DFT results

With SevenNet-0 (machine-learned potential), we obtain for Fe7Pd (I4/mmm) an elastic modulus C44 of 53.83 GPa, a Hill-averaged Poisson ratio of 0.399, a polycrystalline longitudinal sound velocity of 5.007 km/s, a transverse elastic wave velocity in the polycrystal of 2.050 km/s and a Debye temperature (elastic) of 298.8 K.

Calculations on cesium sodium scandium chloride double perovskite (Fm-3m, No. 225) (-1% isotropic strain within the (001) plane) with r²SCAN yield a mean atomic volume of 29 Å³/atom.